Computed values

1. layered hexagonal (held flat) GaN with Sc on 16.7% of the cation sites, clamped to the wurtzite phase's (0001) plane at +3% biaxial strain, one quasi-random Ga40Sc8N48 cell: GGA-PBEsol (remark: the same calculation in HSE06 missed its lab check) computed E<sub>g</sub> (counting any defect levels) 1.60 eV
2. SrTiO<sub>3</sub> perovskite, (110) layer lattice-matched to SrRuO<sub>3</sub> by in-plane strain, space group No. 9, Cc: HSE06 on r2SCAN+rVV10 geometries (remark: not checked against measurements; its symmetry isn't settled) computed E<sub>g</sub> 3.51 eV